Calculated properties

Q: What does mBJ give for Hf2 K1 La1 O6 in Fm-3m, no. 225 (at the lattice parameters of KLaTi2O6)?
A: The electron effective mass is 6.75 m₀.

Task: estimate the SevenNet-0 (machine-learned potential) result for Li2TaPO6 in R3.
Answer: bulk modulus B 174 GPa

Q: What does PBE+D3(BJ) give for Se5 Te1 in C2, no. 5 (C2 atomic arrangement with 33% mixed pairs)?
A: The formation enthalpy is 0.00 eV/atom.

Task: estimate the PBEsol result for Ge2 O8 Si1 Sn1 in Pmmm, no. 47.
Answer: harmonic average of the effective mass of holes over crystal directions 1.448 m₀

Task: estimate the PET-OMat-S (machine-learned potential) result for Al1 Cr2 Nb1 Te6 in R3, no. 146 (remark: without LO-TO splitting).
Answer: top zone-centre optical mode 251 cm-1

Q: What does PBEsol give for Ag3 Au3 Sn2 in Pm, no. 6?
A: The crystallographic density Dx is 13.05 g/cc, the mean distance to the closest neighbouring atom is 2.894 Å, the lattice constant a is 5.112 Å, the unit cell dimension b is 4.847 Å, the lattice parameter c is 5.914 Å and the conventional-cell β is 90.04 degrees.

Q: What does PBE0@PBE give for S1 Se7 W4 in P3m1, no. 156?
A: The calculated VBM–CBM gap is 1.80 eV.

Task: estimate the HSE06@PBE result for Zr3Ge3N8 in R3 (-2% biaxial strain in the (0001) plane).
Answer: calculated VBM–CBM gap 3.59 eV

Q: What does MACE-MPA-0 (machine-learned potential) give for Ni2 Rh1 in P-3m1, no. 164?
A: The minimum optical phonon frequency ω_min at the Γ point (imaginary modes negative) is 107.9 cm-1.

Task: estimate the HSE06@PBE result for SnGe3Si2N8 in Pm (-1.5% uniaxial strain along [100]).
Answer: calculated VBM–CBM gap 3.59 eV

Task: estimate the PBEsol result for ScNbSi2 in Pmn21 (+1.2% biaxial strain in the (010) plane).
Answer: lattice constant a 3.703 Å, unit cell dimension b 6.809 Å, lattice parameter c 5.190 Å, crystallographic density Dx 4.925 g/cc, mean distance to the closest neighbouring atom 2.534 Å and minimum first-shell coordination distance d_min of Si 2.427 Å

Task: estimate the PBEsol result for Co3 Cu2 in P3m1, no. 156.
Answer: DOS near EF (about ±0.2 eV) 0.844 states/eV per atom, spin polarization ratio near the Fermi energy -59.42 % and max. atomic spin moment ms 1.607 Bohr magnetons